DFT results

compound	space group	theory	remark	top optical phonon [cm⁻¹]
trigonal WMoBSi	P3m1, #156	PET-MAD-S 1.6 (machine-learned potential)	without LO-TO splitting	684